| crystal | symmetry | functional | hole effective mass along the a axis [m0] | hole mass along the b-axis [m0] | hole effective mass mh* normal to the (001) plane [m0] |
|---|---|---|---|---|---|
| C9H10 | P21/c | r²SCAN+rVV10 | 2.2 | 6.2 | 33 |